| compound | case | theory | remark | shift of the top interface's electron barrier from the unmodified interface's [eV] |
|---|---|---|---|---|
| a shorted capacitor of polar (Pca21) Hf0.5Zr0.5O2 (001) between Mo(110) electrodes | 8 cation planes thick, ordered alloy, bcc Mo strained to fit the film, abrupt single-domain model, polarization counted from cubic fluorite, with Pt in place of the metal of the electrode's first plane at its top interface, polarized toward the top interface | r2SCAN+rVV10 | not checked against measurements; an electrode reconstructed | 1.73 |